Calculated properties

WC run on ordered Cu2Zn0.5Hg0.5SnSe3Te in Cm (remark: doubtful: it includes the strain energy of another functional's geometry) finished: excess enthalpy over a mechanical mixture of Cm Cu2HgSnSe3Te and Cm Cu2ZnSnSe3Te = 2.792 meV/atom